Computed values

Vanadium-site Nb in A15 PtV3 (space group Pm-3n) (1 in 24) was studied in hybrid DFT (HSE06), where its density of states within about 0.4 eV of the Fermi energy equals 0.786 states/eV per atom. Al3Pd2Y (space group P6/mmm) was studied in DFT (PBEsol), where its density of states within about 0.4 eV of the Fermi energy equals 0.419 states/eV per atom. Cu-site Au (site 4 of 5) in Cu7Co (space group P2/m) (1 in 28) was studied in DFT (r2SCAN), where its density of states within about 0.4 eV of the Fermi energy equals 0.396 states/eV per atom, its spin polarization P close to the Fermi level equals -29.04 %, its M_tot per cell equals 7.1 μB and its largest local magnetic moment (spin contribution) equals 1.857 μB. Ga2Pt9Fe (space group P4/mmm) was studied in DFT (PBEsol) (remark: not the ground state), where its density of states within about 0.4 eV of the Fermi energy equals 0.703 states/eV per atom, its spin polarization P close to the Fermi level equals -1.30 % and its largest local magnetic moment (spin contribution) equals 3.369 μB. A neutral Al antisite on the Sn site (4-fold site) in Sn3AlIr4La2 (space group P-4m2) (30-atom cell) was studied in hybrid DFT (HSE06), where its density of states within about 0.4 eV of the Fermi energy equals 0.453 states/eV per atom. A neutral Ti vacancy in TiMn2Al (space group P4/mmm) (32-atom cell) was studied in DFT (r2SCAN) (remark: doubtful), where its density of states within about 0.4 eV of the Fermi energy equals 0.629 states/eV per atom, its spin polarization P close to the Fermi level equals -35.07 %, its M_tot per cell equals 31.23 μB and its largest local magnetic moment (spin contribution) equals 3.024 μB. Within DFT (PBEsol), a neutral O vacancy in BaSrCaFeO6 (space group F-43m) (30-atom cell) is found to have a density of states within about 0.4 eV of the Fermi energy of 0.424 states/eV per atom, a spin polarization P close to the Fermi level of -13.51 %, a M_tot per cell of 9.998 μB and a largest local magnetic moment (spin contribution) of 2.234 μB. Within DFT (PBEsol), CoRaTeO6 (space group P312) is found to have a density of states within about 0.4 eV of the Fermi energy of 0.399 states/eV per atom, a spin polarization P close to the Fermi level of -80.95 % and a largest local magnetic moment (spin contribution) of 0.711 μB. Ti3Cu2Ga (space group P4/mmm) was studied in MS-PBEl, where its density of states within about 0.4 eV of the Fermi energy equals 0.990 states/eV per atom. Pt-site Bi in sudovikovite (platinum(IV) selenide) (1 in 9) was studied in DFT (r2SCAN), where its density of states within about 0.4 eV of the Fermi energy equals 0.174 states/eV per atom. Within rev-vdW-DF2, WTaSe3Te (space group P-6m2) is found to have a density of states within about 0.4 eV of the Fermi energy of 0.465 states/eV per atom. Within DFT (r2SCAN), Zn-site Li in GaZnCo2Ir2Ti2 (space group P-4m2) (1 in 4) is found to have a density of states within about 0.4 eV of the Fermi energy of 0.349 states/eV per atom, a spin polarization P close to the Fermi level of 44.84 %, a M_tot per cell of 3.686 μB and a largest local magnetic moment (spin contribution) of 1.045 μB. Within AM05, Ti-site Na in B2 RuTi (12.5% Na) is found to have a density of states within about 0.4 eV of the Fermi energy of 0.499 states/eV per atom. LaMo2Si2C (space group P4/mmm) was studied in DFT-LDA, where its density of states within about 0.4 eV of the Fermi energy equals 0.533 states/eV per atom. A neutral missing B atom (next to 1 B) in RhW3B3 (space group Cmcm) (42-atom cell) was studied in DFT (r2SCAN), where its density of states within about 0.4 eV of the Fermi energy equals 0.420 states/eV per atom. Within DFT (PBEsol), Ir-site Rh (site 1 of 3) in Ir5Sc6Mg (space group C2/m) (1 in 10) is found to have a density of states within about 0.4 eV of the Fermi energy of 0.384 states/eV per atom. RhPt3Cu12 (space group P4/mmm) was studied in DFT (PBEsol), where its density of states within about 0.4 eV of the Fermi energy equals 0.605 states/eV per atom, its Voigt–Reuss–Hill shear modulus equals 58.68 GPa, its aggregate Young's modulus Y (VRH) equals 160.3 GPa, its C11 equals 237.3 GPa, its C12 equals 181.9 GPa and its C13 equals 178.6 GPa. Pd7MgAs2Te2 (space group I4/mmm) was studied in hybrid DFT (HSE06), where its density of states within about 0.4 eV of the Fermi energy equals 0.320 states/eV per atom. Within hybrid DFT (HSE06), Al4CoPtRu2 (space group P4/mmm) is found to have a density of states within about 0.4 eV of the Fermi energy of 0.202 states/eV per atom. A neutral Pt antisite on the Rh site (4-fold site) in Sn4PtRh3Ca2 (space group P-4m2) (30-atom cell) was studied in hybrid DFT (HSE06), where its density of states within about 0.4 eV of the Fermi energy equals 0.464 states/eV per atom. Si-site Ga in Ru2GdSi2 (space group I4/mmm) (25% Ga) was studied in LDA+U, where its density of states within about 0.4 eV of the Fermi energy equals 0.546 states/eV per atom, its spin polarization P close to the Fermi level equals 1.02 %, its M_tot per cell equals 14.43 μB and its largest local magnetic moment (spin contribution) equals 6.936 μB. Ni substituting for Ge in Zr4Co7Ge6 (space group Im-3m) (1 in 12) was studied in DFT-LDA, where its density of states within about 0.4 eV of the Fermi energy equals 0.599 states/eV per atom. Se-site Cl (site 1 of 3) in Sn3TaS4Se4 (space group Pm) (1 in 8) was studied in r2SCAN+D3(BJ)+SOC, where its density of states within about 0.4 eV of the Fermi energy equals 0.259 states/eV per atom. Ir-site Co (8-fold site) in Al4NiPtIr2 (space group P4mm) (1 in 8) was studied in DFT-LDA, where its density of states within about 0.4 eV of the Fermi energy equals 0.314 states/eV per atom. A neutral Sc-on-Sn antisite (7-fold site) in Sc2Ir3Sn2 (space group R3m) (28-atom cell) was studied in MS2, where its density of states within about 0.4 eV of the Fermi energy equals 0.436 states/eV per atom. L12 TiPd3 (space group Pm-3m) was studied in DFT-LDA, where its density of states within about 0.4 eV of the Fermi energy equals 0.939 states/eV per atom. Within hybrid DFT (HSE06), a neutral missing Al atom (site 1 of 3) in Al3PtY4 (space group Pmm2) (32-atom cell) is found to have a density of states within about 0.4 eV of the Fermi energy of 0.608 states/eV per atom. Within BEEF-vdW, a neutral Nb vacancy (14-fold site) in Nb4Ru5Zn (space group P4/mmm) (40-atom cell) is found to have a density of states within about 0.4 eV of the Fermi energy of 0.839 states/eV per atom. Ag2Mg13 (space group P-1) was studied in DFT (PBEsol), where its density of states within about 0.4 eV of the Fermi energy equals 0.360 states/eV per atom. Ni2ZrSc (space group Fm-3m) was studied in DFT (PBEsol), where its density of states within about 0.4 eV of the Fermi energy equals 0.908 states/eV per atom. tetragonal perovskite NbSrO3 (space group I4/mcm) was studied in AM05, where its density of states within about 0.4 eV of the Fermi energy equals 0.276 states/eV per atom. In4Ni2Mg (space group R-3m) was studied in DFT-LDA, where its density of states within about 0.4 eV of the Fermi energy equals 0.482 states/eV per atom.